First-principles data

Calculations on ordered Cd₀.₇₅Zn₀.₂₅S₀.₇₅Se₀.₂₅ (R3m) (ε_biax = +0.8% in the (101̄0) plane) with Stillinger-Weber (force field) yield an E(ε) − E(0) of 1.243 meV/atom and an average in-plane stress (tensile positive) of 1.027 GPa. Calculations on B3P2As (I-4m2) (+0.5% uniaxial strain along [100]) with MACE-MPA-0+D3(BJ) (machine-learned potential) yield an E(ε) − E(0) of 0.237 meV/atom and a σ (uniaxial, tension positive) of 1.226 GPa. Calculations on ordered ZnSn₀.₅Ge₀.₅O₃ (R3) (uniaxially strained by +1% along [0001]) with SevenNet-0 (machine-learned potential) yield an E(ε) − E(0) of 0.542 meV/atom and a σ (uniaxial, tension positive) of 1.560 GPa. Calculations on ordered Ge₀.₆₂₅Si₀.₃₇₅ (Cm) (ε_biax = -4.5% in the (001) plane) with Tersoff (force field) yield an E(ε) − E(0) of 51.37 meV/atom and an average in-plane stress (tensile positive) of -8.804 GPa. Calculations on lead zirconate (PbZrO₃) (Amm2) (uniaxially strained by -1% along [010]) with PET-OMat-S (machine-learned potential) yield an E(ε) − E(0) of 0.767 meV/atom and a σ (uniaxial, tension positive) of -1.641 GPa. With PBE, we obtain for Ba1 O2 Sn1 (P4mm) (-2.25% biaxial strain parallel to (001), zero out-of-plane strain) an E(ε) − E(0) of 10.37 meV/atom and an average in-plane stress (tensile positive) of -3.857 GPa. Calculations on ordered AgCl₀.₆I₀.₄ (Immm) (ε_biax = +3% in the (001) plane) with PBEsol yield an E(ε) − E(0) of 6.538 meV/atom and an average in-plane stress (tensile positive) of 1.543 GPa. With r2SCAN, we obtain for barium monogermanide (BaGe) (Cmcm) (uniaxially strained by +2% along [001]) (remark: doubtful: it includes the strain energy of another functional's geometry) an E(ε) − E(0) of -1.937 meV/atom.